Relaxed structures from a DFT study of N on As's site at the B core of the 30° Shockley partial in BAs (F-43m)

They can include metastable forms and reference structures, such as a clean host or a free molecule. Learned potentials proposed many of the starting structures, and made any amorphous part.

The defect in the dipole's cell (As287B288N), relaxed in r2SCAN:
576
Lattice="18.0959 -16.6167 0.8433 17.1672 16.6167 -0.6945 0 0 13.5337" pbc="T T T"
As 10.554 7.955 -0.266
B 12.53 8.641 -0.168
B 24.282 8.582 -0.182
B 14.581 3.107 -0.056
As 14.532 5.179 -0.113
As 20.436 5.174 -0.073
B 16.49 5.866 -0.09
B 22.397 5.872 -0.108
As 16.47 7.937 -0.104
As 22.333 7.925 -0.138
B 18.427 8.622 -0.099
As 12.545 10.728 -0.147
As 18.429 10.693 -0.076
B 14.524 11.402 -0.085
B 20.382 11.377 -0.095
As 18.515 2.415 -0.018
B 20.453 3.108 -0.042
As 20.404 13.448 -0.04
As 14.57 13.478 -0.017
B 16.547 14.168 0.008
As 16.665 -0.351 0.089
B 12.8 0.332 0.078
B 18.596 0.343 0.068
B 22.655 -2.402 0.223
As 10.906 -0.388 0.153
B 10.94 -2.475 0.257
As 24.709 -5.847 0.38
B 9.054 -5.31 0.405
As 9.053 -3.288 0.398
As 26.684 -3.005 0.421
As 7.105 -5.971 0.517
B 26.681 -5.121 0.472
B 5.178 -2.481 0.609
As 5.227 -0.377 0.742
B 28.696 -2.348 0.775
B 3.343 0.349 0.828
As 34.771 -0.354 0.972
B 32.854 0.356 1.019
As 3.545 2.433 1.007
B 5.55 3.111 1.083
As 28.835 -0.253 1.156
As 5.592 5.191 1.157
B 29.111 3.191 1.286
B 7.579 5.858 1.32
As 29.061 5.228 1.354
B 9.566 8.667 1.39
As 9.649 2.365 1.499
As 27.163 2.614 1.509
As 11.566 5.173 1.495
As 13.518 7.949 1.54
As 25.275 7.895 1.509
As 21.441 2.421 1.649
B 11.609 3.093 1.565
B 23.362 3.129 1.588
As 17.477 5.174 1.61
As 23.392 5.181 1.598
B 13.532 5.869 1.558
B 19.427 5.862 1.602
As 19.403 7.929 1.589
B 15.486 8.631 1.583
B 21.351 8.614 1.56
As 15.495 10.707 1.608
As 21.346 10.677 1.577
B 17.46 11.392 1.626
As 8.095 -0.567 1.748
B 21.536 0.354 1.73
As 15.577 2.413 1.662
B 17.522 3.104 1.66
B 25.42 5.795 1.746
As 17.499 13.467 1.688
B 19.458 14.159 1.678
B 17.746 -13.473 1.845
As 13.748 -0.362 1.804
As 19.603 -0.347 1.762
As 25.399 -0.266 1.753
B 9.905 0.312 1.81
B 15.678 0.341 1.771
As 15.787 -14.17 1.854
As 17.787 -11.401 1.908
B 19.753 -10.711 1.924
As 19.775 -8.635 1.95
B 15.854 -7.949 1.948
As 15.844 -5.881 1.935
B 17.793 -5.185 1.924
As 17.751 -3.115 1.874
B 13.837 -2.435 1.887
B 19.697 -2.418 1.871
B 13.865 -10.697 1.983
As 13.904 -8.643 1.98
B 21.741 -7.946 1.992
As 21.738 -5.865 1.974
B 11.942 -5.216 1.992
B 23.701 -5.163 2.036
As 11.913 -3.148 1.952
As 23.671 -3.079 1.965
B 25.623 -2.336 2.023
As 25.694 -8.657 2.139
B 10.02 -7.98 2.085
As 10.015 -5.936 2.088
B 8.071 -2.573 2.08
As 27.676 -5.846 2.207
B 6.123 -5.264 2.216
B 27.136 0.653 2.185
As 6.132 -3.21 2.251
B 29.661 -5.178 2.375
As 29.698 -3.091 2.45
B 6.347 0.314 2.411
B 31.706 -2.432 2.526
As 2.383 -0.363 2.502
B 0.465 0.35 2.55
As 31.895 -0.347 2.695
B 30.018 0.367 2.774
As 6.554 2.384 2.768
As 30.073 2.466 2.926
B 8.577 3.029 3.094
B 26.237 3.623 3.139
As 8.578 5.14 3.057
N 26.216 5.273 3.124
B 27.839 5.814 3.059
As 10.554 7.957 3.117
B 10.555 5.857 3.151
B 22.346 5.864 3.246
As 22.33 7.928 3.236
B 12.528 8.644 3.216
B 24.275 8.626 3.171
As 12.542 10.732 3.238
As 12.621 2.403 3.306
As 24.366 2.538 3.276
B 14.575 3.104 3.329
B 20.451 3.106 3.336
As 14.528 5.178 3.271
As 20.408 5.173 3.292
B 16.488 5.865 3.293
As 16.468 7.938 3.279
B 18.425 8.624 3.283
As 18.431 10.696 3.306
B 14.52 11.404 3.302
B 20.386 11.381 3.286
As 20.418 13.454 3.339
B 18.613 0.341 3.446
B 24.383 0.415 3.391
As 18.516 2.412 3.363
As 14.562 13.48 3.372
B 16.538 14.169 3.397
As 18.698 -14.176 3.524
B 20.675 -13.478 3.549
As 16.679 -0.355 3.467
As 22.492 -0.306 3.46
B 12.741 0.333 3.482
B 14.841 -13.46 3.573
As 14.861 -11.394 3.629
As 20.728 -11.404 3.617
B 16.817 -10.705 3.609
As 16.836 -8.635 3.633
B 18.792 -7.944 3.637
As 18.783 -5.871 3.624
B 14.854 -5.207 3.626
B 20.74 -5.177 3.645
As 14.82 -3.132 3.58
As 20.7 -3.101 3.588
B 10.926 -2.46 3.644
B 16.758 -2.429 3.553
B 22.651 -2.386 3.611
As 10.81 -0.394 3.557
B 22.706 -10.722 3.679
As 10.939 -8.711 3.749
As 22.731 -8.637 3.7
B 12.908 -7.998 3.681
As 12.909 -5.917 3.671
B 24.705 -7.947 3.796
As 24.712 -5.848 3.762
B 9.028 -5.24 3.791
As 9.015 -3.174 3.79
As 26.7 -3.017 3.797
As 7.093 -5.939 3.883
B 26.688 -5.127 3.851
B 5.207 -2.485 3.989
B 27.206 0.647 3.992
B 28.723 -2.362 4.135
As 5.342 -0.396 4.1
B 3.414 0.34 4.182
As 34.746 -0.354 4.38
As 28.962 -0.276 4.413
B 32.823 0.355 4.43
As 3.557 2.427 4.382
B 5.556 3.105 4.455
As 5.596 5.188 4.535
B 25.415 5.8 4.569
As 27.192 2.608 4.692
B 29.133 3.2 4.655
As 29.061 5.232 4.672
B 7.582 5.856 4.701
As 25.276 7.894 4.793
B 9.565 8.668 4.775
As 9.622 2.356 4.889
As 11.56 5.167 4.881
As 23.387 5.185 4.879
B 13.529 5.865 4.942
As 13.517 7.946 4.922
B 21.349 8.612 4.937
As 25.529 -0.25 5.015
As 15.58 2.413 5.042
As 21.433 2.424 5.036
B 11.596 3.084 4.95
B 17.524 3.104 5.041
B 23.353 3.133 4.966
As 17.477 5.174 4.993
B 19.425 5.862 4.98
As 19.401 7.928 4.969
B 15.486 8.629 4.966
As 15.497 10.705 4.99
As 21.343 10.674 4.96
B 17.462 11.391 5.007
B 15.689 0.341 5.14
B 21.514 0.355 5.137
As 17.503 13.465 5.067
B 19.464 14.158 5.056
As 15.778 -14.17 5.244
B 17.74 -13.472 5.233
As 13.765 -0.362 5.168
As 19.591 -0.347 5.163
B 9.797 0.3 5.248
As 17.784 -11.4 5.29
B 13.862 -10.693 5.31
B 19.751 -10.709 5.309
As 19.775 -8.633 5.333
B 15.854 -7.947 5.327
As 15.844 -5.881 5.318
B 17.791 -5.186 5.306
As 11.917 -3.149 5.325
As 17.749 -3.115 5.258
As 23.684 -3.068 5.343
B 13.84 -2.435 5.264
B 19.693 -2.418 5.257
As 13.905 -8.64 5.356
B 10.022 -7.981 5.446
B 21.743 -7.943 5.375
As 10.017 -5.937 5.448
As 21.741 -5.861 5.356
B 11.944 -5.217 5.368
B 23.708 -5.157 5.416
B 25.649 -2.324 5.383
As 25.694 -8.658 5.522
B 8.044 -2.566 5.547
As 27.674 -5.845 5.593
B 6.118 -5.269 5.6
As 6.118 -3.218 5.651
B 29.656 -5.175 5.762
As 29.688 -3.086 5.842
B 31.689 -2.427 5.917
As 8.035 -0.562 5.912
As 2.414 -0.363 5.863
B 0.495 0.35 5.914
B 6.233 0.331 5.853
As 31.799 -0.336 6.107
B 29.848 0.393 6.197
As 6.528 2.396 6.163
As 30.026 2.469 6.32
As 8.573 5.142 6.444
As 26.256 5.19 6.431
B 28.174 5.904 6.421
B 8.567 3.034 6.482
B 26.274 3.124 6.508
B 10.553 5.856 6.536
As 10.554 7.954 6.5
B 24.28 8.583 6.526
As 24.35 2.448 6.648
B 22.386 5.872 6.604
As 22.332 7.925 6.61
B 12.53 8.641 6.598
As 12.545 10.727 6.617
B 24.51 0.39 6.74
As 12.63 2.404 6.685
As 18.513 2.415 6.747
B 14.58 3.107 6.711
B 20.45 3.109 6.718
As 14.531 5.18 6.654
As 20.428 5.175 6.659
B 16.489 5.866 6.676
As 16.469 7.938 6.663
B 18.426 8.622 6.667
As 18.428 10.693 6.69
B 14.524 11.401 6.682
B 20.382 11.377 6.67
As 20.404 13.449 6.726
As 14.571 13.477 6.749
As 22.558 -0.332 6.82
B 12.8 0.332 6.844
B 18.595 0.343 6.833
B 16.547 14.168 6.774
As 18.709 -14.176 6.903
B 20.683 -13.48 6.927
B 16.757 -2.423 6.937
As 10.906 -0.389 6.919
As 16.665 -0.351 6.855
B 14.817 -13.47 6.96
As 14.834 -11.4 6.999
As 20.73 -11.405 6.996
B 16.801 -10.709 6.984
As 16.831 -8.638 7.014
B 18.789 -7.947 7.019
As 18.782 -5.873 7.006
B 14.862 -5.191 7.01
B 20.74 -5.18 7.027
As 14.821 -3.122 6.964
As 20.701 -3.106 6.969
B 10.94 -2.475 7.022
B 22.655 -2.402 6.99
B 22.708 -10.726 7.06
As 10.995 -8.655 7.125
As 22.731 -8.639 7.082
B 12.935 -7.956 7.063
As 12.923 -5.893 7.055
As 24.709 -5.848 7.145
B 24.705 -7.948 7.179
As 7.105 -5.972 7.246
B 9.055 -5.31 7.165
B 26.682 -5.124 7.237
As 9.053 -3.288 7.163
As 26.688 -3.009 7.187
B 5.178 -2.481 7.375
B 28.708 -2.368 7.542
As 5.227 -0.377 7.51
B 3.343 0.349 7.595
As 34.771 -0.354 7.737
B 32.854 0.356 7.783
As 3.543 2.433 7.774
B 5.549 3.11 7.85
As 28.852 -0.291 7.922
As 5.591 5.191 7.924
B 29.113 3.186 8.064
As 29.133 5.233 8.092
B 7.578 5.857 8.087
As 27.181 2.523 8.249
B 25.256 5.908 8.177
As 25.246 7.947 8.21
B 9.566 8.665 8.157
As 9.649 2.365 8.267
B 11.609 3.093 8.332
B 23.364 3.128 8.346
As 11.567 5.173 8.263
As 23.333 5.192 8.301
B 13.534 5.869 8.326
As 13.519 7.949 8.307
B 21.355 8.611 8.32
As 21.349 10.673 8.34
As 15.579 2.414 8.429
As 21.439 2.422 8.411
B 17.525 3.105 8.426
As 17.485 5.175 8.374
B 19.44 5.863 8.36
As 19.407 7.928 8.352
B 15.487 8.631 8.351
As 15.496 10.707 8.375
B 17.462 11.391 8.393
B 19.459 14.157 8.446
As 8.095 -0.569 8.514
As 19.601 -0.347 8.528
As 25.396 -0.29 8.518
B 15.679 0.343 8.537
B 21.533 0.351 8.495
As 17.499 13.466 8.455
As 15.787 -14.17 8.619
B 17.745 -13.474 8.61
As 17.752 -3.113 8.64
B 19.696 -2.419 8.637
As 13.749 -0.361 8.571
B 9.905 0.311 8.577
As 17.781 -11.402 8.668
B 13.905 -10.699 8.724
B 19.749 -10.713 8.687
As 13.914 -8.637 8.743
As 19.773 -8.637 8.715
B 15.86 -7.945 8.712
As 15.848 -5.877 8.701
As 21.735 -5.87 8.74
B 17.794 -5.184 8.689
As 11.914 -3.145 8.717
As 23.666 -3.089 8.731
B 13.839 -2.433 8.653
B 10.025 -7.985 8.843
B 21.739 -7.949 8.758
B 11.945 -5.213 8.758
B 23.698 -5.17 8.802
B 8.072 -2.576 8.845
B 25.618 -2.353 8.787
As 25.693 -8.658 8.906
As 10.017 -5.936 8.851
B 27.166 0.572 8.94
As 27.677 -5.849 8.974
B 6.129 -5.279 8.972
As 6.136 -3.219 9.012
B 29.664 -5.188 9.143
As 29.706 -3.108 9.217
B 6.347 0.311 9.179
B 31.71 -2.437 9.293
As 2.383 -0.364 9.269
B 0.464 0.349 9.317
As 31.903 -0.352 9.462
B 30.026 0.352 9.542
As 6.554 2.383 9.535
As 30.079 2.454 9.694
As 8.577 5.14 9.825
B 28.168 5.92 9.803
B 8.577 3.028 9.861
B 26.21 3.283 9.904
As 26.213 5.284 9.897
B 10.555 5.856 9.918
As 10.554 7.956 9.885
B 24.273 8.614 9.939
As 24.328 2.458 10.044
As 14.534 5.178 10.039
B 22.357 5.87 10.013
As 16.473 7.937 10.046
As 22.329 7.93 10.003
B 12.529 8.642 9.985
As 12.543 10.729 10.008
As 12.622 2.403 10.073
As 18.52 2.414 10.13
B 14.577 3.104 10.097
B 20.457 3.107 10.103
As 20.417 5.175 10.058
B 16.498 5.865 10.061
B 18.431 8.621 10.051
As 18.434 10.693 10.073
B 14.522 11.402 10.07
B 20.391 11.376 10.053
As 14.564 13.478 10.141
As 20.42 13.45 10.106
As 16.683 -0.35 10.234
As 22.477 -0.335 10.226
B 12.742 0.333 10.249
B 18.616 0.344 10.213
B 24.361 0.37 10.157
B 16.54 14.168 10.165
As 18.698 -14.176 10.291
B 14.846 -13.463 10.34
B 20.675 -13.479 10.316
As 14.828 -3.121 10.347
B 16.763 -2.422 10.32
As 10.81 -0.395 10.324
As 14.874 -11.396 10.395
As 20.722 -11.405 10.383
B 16.823 -10.707 10.376
B 22.703 -10.723 10.446
As 16.837 -8.636 10.4
B 12.942 -7.951 10.448
B 18.791 -7.946 10.404
As 12.93 -5.891 10.438
As 18.781 -5.874 10.391
B 14.868 -5.19 10.393
B 20.736 -5.184 10.412
As 20.693 -3.112 10.355
B 10.927 -2.461 10.411
B 22.64 -2.405 10.377
As 11.003 -8.654 10.512
As 22.728 -8.639 10.467
As 24.711 -5.852 10.529
B 24.704 -7.949 10.563
As 7.095 -5.947 10.649
B 9.03 -5.245 10.558
B 26.687 -5.133 10.618
As 9.016 -3.177 10.557
As 26.701 -3.026 10.565
B 5.212 -2.496 10.757
B 27.228 0.568 10.764
B 28.735 -2.386 10.902
As 5.344 -0.402 10.868
B 3.415 0.336 10.949
As 34.748 -0.355 11.148
As 3.558 2.426 11.149
As 28.986 -0.314 11.182
B 32.826 0.354 11.199
B 5.556 3.104 11.222
As 5.595 5.188 11.302
B 29.133 3.195 11.41
As 27.214 2.515 11.486
As 29.141 5.237 11.463
B 7.581 5.856 11.468
B 9.565 8.667 11.543
As 11.561 5.167 11.647
As 25.245 7.949 11.628
As 9.622 2.355 11.656
B 11.596 3.083 11.717
B 23.359 3.129 11.742
As 23.333 5.193 11.707
B 13.531 5.865 11.709
B 25.256 5.911 11.657
As 13.519 7.945 11.691
As 19.407 7.927 11.741
B 15.488 8.628 11.733
B 21.355 8.609 11.712
As 21.346 10.67 11.731
As 25.524 -0.276 11.779
As 15.583 2.414 11.81
As 21.435 2.422 11.806
B 17.528 3.105 11.81
As 17.489 5.174 11.765
B 19.445 5.861 11.759
As 15.499 10.704 11.757
B 17.464 11.39 11.775
As 17.505 13.464 11.834
B 19.466 14.157 11.823
As 13.767 -0.36 11.935
As 19.59 -0.348 11.931
B 15.691 0.343 11.908
B 21.514 0.35 11.904
As 15.782 -14.171 12.013
B 17.742 -13.473 12.001
As 17.75 -3.114 12.026
B 13.842 -2.433 12.031
B 19.693 -2.42 12.024
B 9.797 0.299 12.015
As 17.782 -11.401 12.063
B 13.91 -10.695 12.105
B 19.749 -10.71 12.079
As 13.917 -8.635 12.128
As 19.773 -8.635 12.101
B 15.861 -7.944 12.097
B 21.741 -7.946 12.143
As 15.848 -5.877 12.086
As 21.738 -5.865 12.124
B 11.947 -5.214 12.136
B 17.794 -5.184 12.074
As 11.918 -3.146 12.094
As 23.679 -3.078 12.11
B 10.025 -7.987 12.221
As 10.019 -5.939 12.218
B 23.705 -5.163 12.183
B 25.643 -2.339 12.151
As 25.693 -8.658 12.289
B 8.045 -2.569 12.315
As 27.673 -5.846 12.362
B 6.125 -5.286 12.378
As 6.122 -3.228 12.423
B 29.656 -5.178 12.534
As 29.689 -3.09 12.615
As 2.414 -0.365 12.63
B 6.233 0.33 12.619
B 31.689 -2.428 12.685
As 8.035 -0.564 12.678
B 0.496 0.349 12.682
As 31.804 -0.337 12.878
As 6.528 2.395 12.929
B 29.855 0.392 12.964
As 30.029 2.47 13.082
B 8.567 3.034 13.248
As 8.573 5.142 13.21
B 28.172 5.903 13.183
B 26.273 3.125 13.275
As 26.256 5.192 13.346
B 10.553 5.856 13.302
As 24.352 2.446 13.422
B 24.512 0.389 13.505
As 12.631 2.404 13.452
As 22.56 -0.333 13.587
As 18.709 -14.176 13.671
B 14.82 -13.469 13.729
B 20.684 -13.48 13.694
As 14.822 -3.122 13.732
As 20.701 -3.105 13.737
B 16.757 -2.423 13.705
As 14.841 -11.4 13.792
As 20.731 -11.405 13.764
B 16.806 -10.709 13.768
B 22.709 -10.725 13.828
As 16.832 -8.638 13.786
As 22.731 -8.639 13.85
B 12.935 -7.956 13.833
B 18.79 -7.946 13.789
As 12.923 -5.893 13.824
As 18.783 -5.873 13.775
B 14.862 -5.192 13.778
B 20.74 -5.18 13.795
As 10.994 -8.657 13.9
B 24.705 -7.947 13.947
